Computed values

| formula | system | theory | remark | result |
|---|---|---|---|---|
| gaseous ICN | name: cyanogen iodide | CCSD(T)//ωB97X-D3(BJ) | not checked against measurements | vertical electron affinity 0.08 eV; adiabatic electron affinity EA_ad 1.58 eV; vertical electron detachment energy of the anion 3.13 eV |
| gaseous HfI(NMe2) | name: (dimethylamido)iodohafnium | ωB97M-V//ωB97X-D3(BJ) | not checked against measurements; probably a little low, as the bonds to iodine come out too short | vertical electron affinity 0.54 eV; vertical electron detachment energy of the anion 0.87 eV |
| gaseous Ni(NMe2)2 | name: bis(dimethylamido)nickel | ωB97M-V//ωB97X-D3(BJ) | not checked against measurements; a ground state's spin is unsure | vertical electron affinity 1.23 eV; adiabatic electron affinity EA_ad 1.38 eV |
| gaseous NiCl2(py) | name: dichloro(pyridine)nickel | B2GP-PLYP-D3(BJ)//ωB97X-D3(BJ) | not checked against measurements | vertical electron affinity 2.32 eV; adiabatic electron affinity EA_ad 2.39 eV; vertical electron detachment energy of the anion 2.51 eV |
| gaseous Ru(allyl)I(CO) | name: (allyl)(carbonyl)iodoruthenium | PBE0-D3(BJ)//ωB97X-D3(BJ) | not checked against measurements; probably a little low, as the bonds to iodine come out too short | vertical electron affinity 0.96 eV; vertical electron detachment energy of the anion 2.81 eV |
| gaseous GaI3 | name: gallium triiodide | r²SCAN-D4//ωB97X-D3(BJ) | not checked against measurements; probably a little low, as the bonds to iodine come out too short | vertical electron affinity 1.04 eV; vertical electron detachment energy of the anion 3.04 eV |
| gaseous MoCp2Br2 | name: dibromobis(cyclopentadienyl)molybdenum | B2GP-PLYP-D3(BJ)//ωB97X-D3(BJ) | not checked against measurements; an electronic state is unsure | vertical electron affinity 0.11 eV |
| gaseous GaH2I | name: dihydridoiodogallium | ωB97M-V//ωB97X-D3(BJ) | not checked against measurements; probably a little low, as the bonds to iodine come out too short | vertical electron affinity 0.35 eV; vertical electron detachment energy of the anion 1.85 eV |
| gaseous SiCl2 | name: silicon dichloride | B2GP-PLYP-D3(BJ)//ωB97X-D3(BJ) | not checked against measurements | vertical electron affinity 0.88 eV; vertical electron detachment energy of the anion 1.39 eV |
| gaseous IrH | name: iridium monohydride | B2GP-PLYP-D3(BJ)//ωB97X-D3(BJ) | not checked against measurements; includes a large, rough spin-orbit shift; spin-contaminated | vertical electron affinity 1.17 eV; adiabatic electron affinity EA_ad 1.18 eV; vertical electron detachment energy of the anion 1.17 eV |
| gaseous OsI | name: osmium monoiodide | CCSD(T)//ωB97X-D3(BJ) | not checked against measurements; includes a large, rough spin-orbit shift; not a one-electron transition, so may not be a spectrum's first strong band; probably a little low, as the bonds to iodine come out too short | vertical electron affinity 1.82 eV; vertical electron detachment energy of the anion 2.14 eV |
| gaseous Ni(CO)3(OH2) | name: aquatricarbonylnickel | PBE0-D3(BJ)//ωB97X-D3(BJ) | not checked against measurements | vertical electron affinity 0.45 eV; adiabatic electron affinity (anion is a weakly bound complex of fragments) 1.39 eV; vertical detachment energy of the anion (weakly bound fragments) 1.67 eV |
| gaseous IrI2 | name: iridium diiodide | PBE0-D3(BJ)//ωB97X-D3(BJ) | not checked against measurements; probably a little low, as the bonds to iodine come out too short | vertical electron affinity 3.06 eV; vertical electron detachment energy of the anion 3.21 eV |
| gaseous LuI3 | name: lutetium triiodide | ωB97M-V//ωB97X-D3(BJ) | not checked against measurements; probably a little low, as the bonds to iodine come out too short | vertical electron affinity 1.52 eV; vertical electron detachment energy of the anion 1.76 eV |
| gaseous PtO | name: platinum monoxide | r²SCAN-D4//ωB97X-D3(BJ) | not checked against measurements; includes a large, rough spin-orbit shift | vertical electron affinity 2.06 eV; adiabatic electron affinity EA_ad 2.08 eV; vertical electron detachment energy of the anion 2.15 eV |
| gaseous SeI2 | name: selenium diiodide | r²SCAN-D4//ωB97X-D3(BJ) | not checked against measurements; probably a little low, as the bonds to iodine come out too short | vertical electron affinity 1.56 eV; vertical electron detachment energy of the anion 3.20 eV |
| gaseous AuI | name: gold monoiodide | r²SCAN-D4//ωB97X-D3(BJ) | not checked against measurements; probably a little low, as the bonds to iodine come out too short | vertical electron affinity 2.09 eV; vertical electron detachment energy of the anion 2.34 eV |
| gaseous CoCp(CO)(N2) | name: carbonyl(cyclopentadienyl)(dinitrogen)cobalt | ωB97M-V//ωB97X-D3(BJ) | not checked against measurements; the double hybrid and the other functionals disagree; a ground state's spin is unsure; spin-contaminated | vertical electron affinity 0.04 eV |
| gaseous CrO2Me2 | name: dimethyldioxochromium | PBE0-D3(BJ)//ωB97X-D3(BJ) | not checked against measurements | vertical electron affinity 2.13 eV; adiabatic electron affinity EA_ad 2.65 eV |
| gaseous Co(NMe2)2 | name: bis(dimethylamido)cobalt | r²SCAN-D4//ωB97X-D3(BJ) | not checked against measurements; not a one-electron transition, so may not be a spectrum's first strong band | vertical electron affinity 1.01 eV; vertical electron detachment energy of the anion 1.13 eV |
| gaseous MoI | name: molybdenum monoiodide | PBE0-D3(BJ)//ωB97X-D3(BJ) | not checked against measurements; probably a little low, as the bonds to iodine come out too short | vertical electron affinity 1.21 eV; vertical electron detachment energy of the anion 1.47 eV |
| gaseous Ni(OAc) | name: (acetato)nickel | ωB97M-V//ωB97X-D3(BJ) | not checked against measurements; the double hybrid and the other functionals disagree | vertical electron affinity 0.64 eV |
| gaseous WS | name: tungsten monosulfide | ωB97M-V//ωB97X-D3(BJ) | not checked against measurements; a ground state's spin is unsure | vertical electron affinity 1.47 eV; adiabatic electron affinity EA_ad 1.60 eV |
| gaseous SiOF2 | name: difluorooxosilicon | CCSD(T)//ωB97X-D3(BJ) | not checked against measurements | vertical electron affinity 0.47 eV; adiabatic electron affinity EA_ad 1.51 eV; vertical electron detachment energy of the anion 2.72 eV |
| gaseous TiFCl2 | name: dichlorofluorotitanium | CCSD(T)//ωB97X-D3(BJ) | not checked against measurements | vertical electron affinity 1.34 eV; adiabatic electron affinity EA_ad 1.68 eV; vertical electron detachment energy of the anion 2.17 eV |
| gaseous TeI4 | name: tellurium tetraiodide | ωB97M-V//ωB97X-D3(BJ) | not checked against measurements; probably a little low, as the bonds to iodine come out too short | vertical electron affinity 2.48 eV; vertical electron detachment energy of the anion 4.09 eV |
| gaseous NiCl2(NHMe2) | name: dichloro(dimethylamine)nickel | ωB97M-V//ωB97X-D3(BJ) | not checked against measurements | vertical electron affinity 1.78 eV; adiabatic electron affinity EA_ad 1.92 eV; vertical electron detachment energy of the anion 2.06 eV |
| gaseous RuO | name: ruthenium monoxide | r²SCAN-D4//ωB97X-D3(BJ) | not checked against measurements | vertical electron affinity 1.25 eV; adiabatic electron affinity EA_ad 1.26 eV; vertical electron detachment energy of the anion 1.26 eV |
| gaseous FeCl2(CO)4 | name: tetracarbonyldichloroiron | B2GP-PLYP-D3(BJ)//ωB97X-D3(BJ) | not checked against measurements; spin-contaminated | vertical electron affinity 1.67 eV |
| gaseous WCl5(SMe2) | name: pentachloro(dimethyl sulfide)tungsten | ωB97M-V//ωB97X-D3(BJ) | not checked against measurements | vertical electron affinity 3.14 eV |
| gaseous SiFI3 | name: fluorotriiodosilane | r²SCAN-D4//ωB97X-D3(BJ) | not checked against measurements | vertical electron affinity 0.62 eV; adiabatic electron affinity EA_ad 1.79 eV; vertical electron detachment energy of the anion 2.72 eV |
| gaseous RhI2 | name: rhodium diiodide | ωB97M-V//ωB97X-D3(BJ) | not checked against measurements; a ground state's spin is unsure; probably a little low, as the bonds to iodine come out too short | vertical electron affinity 3.60 eV |